Simulation summary

1. 4-layer MoSe₂ with AbA BcB AbA BcB stacking, sites lettered from the bottom, anions in capitals, doped by two symmetric gates, carriers at 300 K, atoms held fixed: DFT (LDA) (remark: not checked against measurements) layer-resolved hole fraction (layer 1 from the bottom, nh = 3×10¹³ cm⁻²) 0.16, layer-resolved hole fraction (layer 2 from the bottom, nh = 3×10¹³ cm⁻²) 0.36, layer-resolved hole fraction (layer 3 from the bottom, nh = 3×10¹³ cm⁻²) 0.31, layer-resolved hole fraction (layer 4 from the bottom, nh = 3×10¹³ cm⁻²) 0.17, layer-resolved hole fraction (layer 1 from the bottom, nh = 1×10¹³ cm⁻²) 0.13, layer-resolved hole fraction (layer 2 from the bottom, nh = 1×10¹³ cm⁻²) 0.42
2. non-crystalline Ga-Zn oxide of metal composition Ga:Zn = 1:5, O atom (bonded to 4 Zn; 3.23 Å from the defect) at an O vacancy (charge +2; the missing O was bonded to 1 Ga and 3 Zn; nearest metals Zn at 2.3 Å, Zn at 2.4 Å, Ga at 2.7 Å, Zn at 2.7 Å and Zn at 3.2 Å): DFT-r2SCAN (remark: such values missed their lab check; a learned potential made the glass) ¹⁷O quadrupole coupling constant (C_Q) 2.27 MHz, asymmetry parameter η of the electric field gradient tensor 0.58
3. amorphous SiO₂ with 4.1 OH per 100 Å² of surface, trichloro(cyclopentadienyl)hafnium adsorbed, 1.45 nm² cell, gas at 10 Pa: transition-state theory on HSE06-D3(BJ)//r2SCAN+rVV10 (remark: not checked against measurements; one patch of a glass that a learned potential made; the slab has a lower form) log10 of the equilibrium site occupancy (fraction of sites) by the intact molecule at 250 °C, neglecting reactions -4.8
4. monoclinic (P21/c) ZrO2 with Gd on 6.25% of the cation sites and compensating vacancies on 1.56% of the O sites, stress-free, one quasi-random Zr30Gd2O63 cell: DFT-PBEsol mean strain-clamped static permittivity, electronic plus ionic 20.3, smallest principal component of the clamped static dielectric tensor 17.1, middle principal static relative permittivity at fixed strain 20.9, highest principal component of the static clamped-strain permittivity 22.9
5. initially bare Al(100), after adsorbing 12.6 Cl per nm², 1.27 nm² cell: r2SCAN+rVV10 (remark: a rebuilt layer, which a real surface needn't reach; this method missed its lab check on level shifts) electron work function 5.68 eV, change in work function from the unmodified surface 1.26 eV
6. aqueous half-reaction [RuF3(OH)(H2O)2] + H⁺ + e⁻ ⇌ [RuF3(H2O)3]: ωB97M-V/C-PCM//B3LYP-D4 with no outer waters (remark: the same calculation in ωB97M-V/SMD missed its lab check) standard potential E° vs. SHE 0.93 V
7. α-quartz GeO₂, vacancy-mediated Cl diffusion on the O sublattice, path: the lowest for long-range travel along one line, charge +1: DFT-r2SCAN (remark: not checked against measurements) migration barrier 3.54 eV
8. initially bare amorphous InGaZnO4, after adsorbing 1.7 HF per nm², removal of one surface atom as ZnF2(g), 1.16 nm² cell: RPBE//r2SCAN+rVV10 (remark: not checked against measurements; a rebuilt layer, which a real surface needn't reach; an upper bound; one patch of a glass that a learned potential made) lowest removal energy found among the sites, with any ligands supplied by the surface 3.08 eV
9. gaseous TaH3, name: tantalum trihydride: ωB97M-V without VV10//ωB97X-D3(BJ) permanent dipole moment 0.14 D
10. hydrogen-terminated silicon (111) with one Si-H bond per top-layer atom, etch step (*Si)GeH2(OH) → *SiH + GeH(OH)(g) (GeH(OH) leaving), 1.15 nm² cell: transition-state theory on HSE06-D3(BJ)//r2SCAN+rVV10 with a CCSD(T) cluster correction (remark: r2SCAN+rVV10 missed its lab check on barriers) lg(k/s⁻¹) for surmounting the energy barrier at 25 °C -13.8, lg(k/s⁻¹) for surmounting the energy barrier at 250 °C -2.3, lg(k/s⁻¹) for surmounting the energy barrier at 600 °C 3.8
11. self-supporting (110)-cut sheet of orthorhombic HfO₂ (polar space group Pmn2_1, No. 31) made up of 5 layers of cations, indexed on a 3.4 × 5.1 × 3.8 Å cell, with 2 H2O taken up on each face per 47 Å² cell: r2SCAN on r2SCAN+rVV10 geometries (remark: not checked against measurements; sensitive to the arrangement of H) absolute electrostatic potential energy difference between the vacuum regions on either side of the slab 0.03 eV
12. cubic GaP, Ga monovacancy, charge -2, spin 1/2, about C3v symmetry, nucleus: Ga with 4 P at 2.36 to 2.37 Å, 4.5 Å from the atom with the most spin, mean of 3 alike: DD-PBE0 on HSE06 geometries (remark: the isotropic part lacks core polarization) ⁶⁹Ga isotropic hyperfine coupling -8.90 MHz, Ga-69 dipolar hyperfine constant A_dip (A∥ = A_iso + 2A_dip) -0.26 MHz
13. isolated neutral Ni–Hf atom pair, lowest electronic state found, relative to the separate atoms: scalar-relativistic Hartree-Fock (remark: not checked against measurements; lacks spin-orbit coupling, which matters here) pair interaction energy at an interatomic distance of 1.6 Å 10.48 eV, pair interaction energy at an interatomic distance of 1.8 Å 5.933 eV, pair interaction energy at an interatomic distance of 2 Å 3.328 eV
14. NH3 adsorbed on GaAs(100)-(2×2), ending in As-S pairs, coverage 0.78 per nm², intact: RPBE-D3//r2SCAN+rVV10 (remark: not checked against measurements) Ead (negative values indicate attraction to the surface) -0.42 eV
15. reaction Ru(C2H5)Cp(CO)2* + H* → RuCp(CO)2* + C2H6* on Ru(10-15): r2SCAN+rVV10//rev-vdW-DF2 (remark: this method puts whole depositions too far uphill) ΔrE for separately adsorbed species -1.37 eV
16. Cu in Fm-3m, solute W on the (111) surface, unreconstructed, with the A step (close-packed, with a square microfacet), on the vicinal (557) surface with terraces 12.4 Å wide, one W per 7.6 Å of step, with W attached to the step as an adatom: r2SCAN+rVV10 on rescaled PBEsol geometries local magnetic moment on W 2.2 Bohr magnetons
17. substitutional Ag on the Sn site in freestanding SnO monolayer: r2SCAN+rVV10 (remark: a lower bound, as the guest's own compounds aren't counted; not checked against measurements) formation energy of the neutral defect under Sn-rich conditions, with μ_Ag referenced to fcc Ag 3.06 eV, formation energy of the neutral defect under O-rich conditions, with μ_Ag referenced to fcc Ag 0.43 eV
18. amorphous Al2O3 with 7.2 OH per nm², reaction GeCl4 → GeCl3* + Cl*, 1.11 nm² cell: rev-vdW-DF2//r2SCAN+rVV10 (remark: r2SCAN+rVV10 missed its lab check on barriers; a lower path may exist; one patch of a glass that a learned potential made; the saddle may be that of another motion; the slab has a lower form) apparent barrier (transition state vs. separated reactants) 0.12 eV
19. β-Si₃N₄ in P6₃/m, Fe-on-Si substitution, charge -2, spin 2, about Cs symmetry, nucleus: N with 2 Si at 1.66 Å and 1 Fe at 1.97 Å, 1.97 Å from the atom with the most spin: r2SCAN on HSE06 geometries (remark: in a test radical the isotropic part was over 25% off the all-electron value) isotropic hyperfine parameter A_iso of ¹⁴N 4.24 MHz, ¹⁴N anisotropic hyperfine constant b (A∥ = a + 2b) 0.59 MHz
20. bixbyite In2O3 in Ia-3, F on O's site, charge +1, no free-carrier scattering, 1e20 defects/cm³: HSE06 (partly with r2SCAN force constants) + T-matrix and Boltzmann transport (remark: the same calculation in r2SCAN missed its lab check on dopants that give free carriers; the defect's scattering is probably a little low; the change in the bonds probably reaches beyond the atoms calculated) decrease in the lattice contribution to the thermal conductivity at 300 K 2.7 %, additional thermal resistivity at 300 K 2.2 m K/kW
21. SiHCH₃(ads) → SiCH₃(ads) + H(ads) on TiSi(210) (Si termination, b < c < a setting): RPBE//rev-vdW-DF2 (remark: not checked against measurements) ΔrE for separately adsorbed species 0.61 eV
22. Rh(111) with one Rh atom 2.2 Å below the surface replaced by Ta: RPBE on rescaled rev-vdW-DF2 geometries (remark: the same calculation in rev-vdW-DF2 missed its lab check on pure metals) E_f(Ta_Rh) with respect to solid Ta and Rh -2.63 eV, segregation energy relative to the equivalent site 4.3 Å below the surface (negative if this site is favored) -0.56 eV
23. reaction Ni(CH2CHCH2)Cp(g) + AlI3(g) → NiAl(s) + 8/5 CpH(g) + 13/10 I2(g) + 2/5 HI(g): rev-vdW-DF2 (remark: this method missed its lab check, putting depositions too far uphill) electronic energy of reaction 1.21 eV, Gibbs free energy of reaction at 200 °C and 1 bar partial pressure of each gas 0.40 eV, Gibbs free energy of reaction at 300 °C and 1 bar partial pressure of each gas 0.24 eV, Gibbs free energy of reaction at 400 °C and 1 bar partial pressure of each gas 0.09 eV
24. reaction Al(N(CH3)2)I* → Al(N(CH3)2)* + I* on Al-terminated θ-CuAl2(001): harmonic transition-state theory on r2SCAN+rVV10//rev-vdW-DF2 (remark: the same calculation in rev-vdW-DF2 missed its lab check on barriers; the surface itself rearranges) log10 of the forward rate constant in s⁻¹ at 200 °C 6.0, log10 of the forward rate constant in s⁻¹ at 300 °C 7.1, log10 of the forward rate constant in s⁻¹ at 400 °C 7.9, log10 of the reverse rate constant in s⁻¹ at 300 °C, per site at unit coverages 10.1